DFT results

wurtzite gallium mononitride, B-B pair (B_Ga–B_Ga), charge +1, C1 symmetry, local vibrational mode: the 5th highest of 13 found about its light atoms by DFT (r2SCAN) (remark: further local modes may be missing; may lie within the host's longitudinal optical band) -> proportion of the vibrational mode's kinetic energy carried by the defect B with the larger separation from its closest N 0.41, fractional contribution to the kinetic energy of the mode from one nitrogen atom located 1.60 Å from the defect boron 0.11, fraction of the mode's kinetic energy on an N atom 1.65 Å from the defect's B (larger fraction of 2 such atoms) 0.10, fraction of the mode's kinetic energy on an N atom 1.65 Å from the defect's B (smaller fraction of 2 such atoms) 0.05, fractional contribution to the kinetic energy of the mode from one nitrogen atom located 1.66 Å from the defect boron 0.04, polar angle of the atomic motion, measured from c, for the defect B with the larger minimum B–N separation 35 degrees
4H-carborundum, S-N pair (S_C–N_i), 4H polytype, charge 0, spin 1/2, on the hexagonal site of C, about C1 symmetry, nucleus: Si with 4 C at 1.88 to 1.89 Å and 1 Si at 2.63 Å, 2.63 Å from the atom with the most spin by hybrid DFT (HSE06) (remark: this charge is never the stable one) -> site spin magnetisation (Voronoi-cell integration) 0.060 electrons, p-projected spin magnetization within the atom's PAW sphere 0.004 electrons, d-orbital spin population in the atom's PAW sphere 0.014 electrons
single-layer ZrSe2 stacked on polar single-layer Ga2Se3 with the α-In2Se3 structure, 1×1 on 1×1 cells, the polar layer strained to fit, the polar layer's dipole away from ZrSe2, which lies on its sixfold side by optB86b-vdW (remark: not checked against measurements) -> electrostatic potential offset of the upper vacuum from the lower vacuum -1.136 V
Hf0.5Zr0.5O2/SiO2 gate stack on Si(001), interstitial H (charge -1; 2.2 Å into the amorphous SiO2 from the SiO2/Hf0.5Zr0.5O2 interface nearest the channel's lower face; nearest its centre are H at 0.0 Å, Si at 1.4 Å and O at 2.4 Å) in a stack by PBEsol on HSE06 geometries (remark: atoms' shifts narrowly missed their lab check; one small model of the interface) -> initial-state O 1s core-level shift (CLS) in binding energy due to the defect for a single atom at 2.7 Å from its centre (higher in value of 2 inequivalent sites there) -0.36 eV, defect-induced initial-state O 1s CLS of a single atom at 2.9 Å from the centre of the defect -0.15 eV, defect-induced initial-state Si 2p CLS of a single atom at 3.1 Å from the centre of the defect -0.22 eV, defect-induced initial-state Hf 4f CLS of a single atom at 3.1 Å from the centre of the defect -0.96 eV, defect-induced initial-state O 1s CLS of a single atom at 3.2 Å from the centre of the defect -0.56 eV, defect-induced initial-state Si 2p CLS of a single atom at 3.2 Å from the centre of the defect -0.45 eV
monoclinic ZrO2 (P21/c), N on O's site next to Sc on Zr's site, charge -1, spin 1/2, on the O site with 4 Zr at a mean 2.21 Å, about C1 symmetry, nucleus: Sc with 6 O at 2.03 to 2.26 Å and 1 N at 2.56 Å, part of the defect, 2.56 Å from the atom with the most spin by PBEsol on HSE06 geometries (remark: this charge is never the stable one) -> site spin magnetisation (Voronoi-cell integration) 0.023 electrons
H at an interstitial site in amorphous In-Sn-Zn oxide (In:Sn:Zn = 4:1:1 at. ratio), mean over samples by HSE06 (relaxed in HSE06) + transition-state theory with r²SCAN prefactors (remark: a learned potential made the glass; the activation energy is too high, to judge by measurements on In-Ga-Zn oxides) -> diffusion activation energy of the defect (charge state +1, 100–400 °C) 1.22 eV
bulk MgF2 crystal (P42/mnm), etch reaction MgF2(s) + 2 N2H4(g) → MgF2(N2H4)2(g) by RPBE//r²SCAN+rVV10 (remark: only r2SCAN+rVV10 has a lab check's verdict) -> energy of the overall reaction per atom removed 1.10 eV
reaction Co(CH2CHCH2)(CO)3(g) + 2 SiH2Cl2(g) → CoSi2(s) + 3/2 C2H2(g) + 3 CO(g) + H2(g) + 4 HCl(g) by r²SCAN+rVV10//rev-vdW-DF2 (remark: this method missed its lab check, putting depositions too far uphill) -> ZPE-uncorrected reaction energy (electronic energies only) 7.85 eV, reaction free energy at 200 °C with each gas at 1 bar 3.17 eV, reaction free energy at 300 °C with each gas at 1 bar 2.31 eV, reaction free energy at 400 °C with each gas at 1 bar 1.45 eV
c-elemental silicon, Al–vacancy pair (Al_Si–Vac_Si), in its lowest form at each charge by hybrid DFT (HSE06) -> minimum eigenvalue of the elastic dipole tensor P(q = +1), electron chemical potential at the VBM (positive for a defect that expands the host) -8.2 eV, middle principal elastic dipole moment at charge +1, Fermi level at VBM (sign convention: positive expands the crystal) -3.1 eV, P_max(q = +1, E_F = E_VBM), largest eigenvalue of the elastic dipole tensor (positive = expansion) -3.1 eV
the aqueous oxidation of the Si-Si bond of SiH2-Si on an edge of a ten-atom cage cut from silicon and capped with H, as on a (100) face (a cluster model of silicon) by H2O2 with HCl, 3 further explicit waters, etchant at 1 mol/L, its parts already together, one-step oxidation by r²SCAN-D4/SMD//B3LYP-D4 (remark: this method missed its lab check) -> Gibbs free energy of the reactant complex relative to the separated reactants at 25 °C 31.7 kJ/mol, Gibbs free energy of activation from the separated reactants, 2 × Si–O formed, Si–Si and O–O broken, 2 H transferred, T = 25 °C 102.2 kJ/mol, relative free energy of the product complex (PC) at 25 °C, with the sum of the isolated reactants set to zero -434.5 kJ/mol
anatase-type TiO2 with Ti-site co-doping by 1 Be and 1 W per 16 formula units, lowest arrangement found, stress-free, space group P1, the ideal anatase cell's axes a ≤ b by DFT (LDA) (remark: the same calculation in PBEsol on the r2SCAN+rVV10 structure missed its lab check) -> a-axis high-frequency permittivity ε_∞ 6.64, ε_∞ along b 6.56, c-axis electronic dielectric constant 6.02
zinc-blende GaAs (F-43m), interstitial Rh, net spin 2 μB at charge +1 and 1 μB at charge 0 by DFT (r2SCAN) (remark: such values missed their lab check) -> reorganisation energy λ for q = +1, starting at the q = 0 equilibrium geometry 0.22 eV, dimensionless Huang–Rhys coupling constant S for the defect relaxing in charge state +1 from its charge 0 geometry 20, effective phonon frequency ħΩ for charge state +1 in the +1/0 configuration coordinate diagram 10 meV, reorganisation energy λ for q = 0, starting at the q = +1 equilibrium geometry 0.13 eV, dimensionless Huang–Rhys coupling constant S for the defect relaxing in charge state 0 from its charge +1 geometry 13, effective phonon frequency ħΩ for charge state 0 in the +1/0 configuration coordinate diagram 9 meV